Computed values

According to HSEsol, orthorhombic KAlS2 in Pna21 has an E_form of -1.39 eV per atom.

According to r²SCAN, cubic RbNaSiF6 in F-43m has an electronic dielectric permittivity εel (r2SCAN meta-GGA) of 1.83.

According to r²SCAN+rVV10, Ga(OH)F2 in Cc has a net magnetization of 0.00 Bohr magnetons per atom.

According to HSE06, trigonal CsKFe4O7 in P312 has a cell volume per atom of 12.9 A^3/atom.